Q: What does HSE06 give for ZrCl4 (space group Pca21)?
A: The calculated lowest direct bandgap is 4.85 eV.

Task: estimate the HSE06 result for Ga2TeSe2 (space group I41md).
Answer: calculated lowest direct bandgap 2.66 eV

Q: What does HSE06 give for MgZn2As2 (space group P-3m1)?
A: The calculated lowest direct bandgap is 1.60 eV.

Q: What does HSE06 give for Sr4As2O (space group I4/mmm)?
A: The calculated lowest direct bandgap is 1.90 eV.

Task: estimate the HSE06 result for RbMgSF (space group P63mc).
Answer: calculated lowest direct bandgap 4.65 eV

Q: What does HSE06 give for LiZnAlO3 (space group C2/m)?
A: The calculated lowest direct bandgap is 5.79 eV and the density is 4.73 g cm⁻³.

Q: What does HSE06 give for WMo2Se4S2 (space group P3m1)?
A: The calculated lowest direct bandgap is 0.94 eV.

Q: What does HSE06 give for K2InBr3 (space group Cmcm)?
A: The calculated lowest direct bandgap is 2.15 eV.